Simulation summary

Q: What does r²SCAN give for Pd2P2O7 (space group C2/c) (at 300 K)?
A: The frequency below which phonons contribute 50% of κ<sub>L</sub> in 100 nm grains is 63 1/cm and the frequency below which phonons contribute 90% of κ<sub>L</sub> in 100 nm grains is 183 1/cm.

Q: What does r²SCAN give for Ca<sub>2</sub>PtO<sub>4</sub> (space group Pbam) (at 600 K)?
A: The frequency below which phonons contribute 50% of κ<sub>L</sub> in 100 nm grains is 115 1/cm and the frequency below which phonons contribute 90% of κ<sub>L</sub> in 100 nm grains is 315 1/cm.

Q: What does r²SCAN give for CsDyMo2O8 (space group P2/c) (temperature: 600 K)?
A: The frequency below which phonons contribute 50% of κ<sub>L</sub> in 100 nm grains is 92 1/cm and the frequency below which phonons contribute 90% of κ<sub>L</sub> in 100 nm grains is 806 1/cm.

Task: estimate the r²SCAN result for Hf<sub>3</sub>Ni<sub>4</sub>Bi<sub>2</sub>Sb<sub>2</sub> (space group I-42m) (at 600 K).
Answer: frequency below which phonons contribute 50% of κ<sub>L</sub> in 100 nm grains 52 1/cm and frequency below which phonons contribute 90% of κ<sub>L</sub> in 100 nm grains 115 1/cm

Q: What does r2SCAN+rVV10 give for Ba2MnScTe5 (space group Cmc21) (temperature: 300 K)?
A: The frequency below which phonons contribute 50% of κ<sub>L</sub> in 100 nm grains is 32 1/cm and the frequency below which phonons contribute 90% of κ<sub>L</sub> in 100 nm grains is 85 1/cm.

Q: What does r2SCAN+rVV10 give for TaNSe (space group R-3m) (at 300 K)?
A: The frequency below which phonons contribute 50% of κ<sub>L</sub> in 100 nm grains is 101 1/cm and the frequency below which phonons contribute 90% of κ<sub>L</sub> in 100 nm grains is 173 1/cm.

Q: What does r²SCAN give for La<sub>3</sub>BeSbS<sub>7</sub> (space group P6<sub>3</sub>) (at 600 K)?
A: The frequency below which phonons contribute 50% of κ<sub>L</sub> in 100 nm grains is 34 1/cm and the frequency below which phonons contribute 90% of κ<sub>L</sub> in 100 nm grains is 103 1/cm.

Task: estimate the r²SCAN result for Na<sub>5</sub>Dy<sub>4</sub>Si<sub>4</sub>O<sub>16</sub>F (space group I-4) (at 300 K).
Answer: frequency below which phonons contribute 50% of κ<sub>L</sub> in 100 nm grains 54 1/cm and frequency below which phonons contribute 90% of κ<sub>L</sub> in 100 nm grains 241 1/cm